| crystal | system | method | remark | result |
|---|---|---|---|---|
| diamond(100)-(2×1), with one H on each dimer atom | etch step (*C)2(*CH)CH + H2O(g) → (*C)2(*CH)C(OH) + H2(g) (H2O replacing H), 1.01 nm² cell | rev-vdW-DF2//r2SCAN+rVV10 | not checked against measurements | E_ads of the reactant (negative if bound) -0.10 eV; reaction energy from separated reactants to separated products 0.73 eV; energy change on forming the adsorbed products from the separated reactants 0.67 eV; energy required to desorb the volatile reaction product 0.06 eV |
| glassy HfAl2O5 | reaction Hf-O + H2 → Hf-H + H-O of one molecule with one Hf-O bond, at one 2.11 Å bond picked as typical, with the attacked Hf bonded to 7 O, and the leaving O to 2 Al and 1 Hf at angles of 100° and 101° to the bond | r2SCAN on r2SCAN+rVV10 geometries | not checked against measurements; a learned potential made the glass; other bonds change too; the search is unsure in glasses with a metal | initial-state energy (molecule next to the bond) referenced to the free gas and the bare glass 1.06 eV |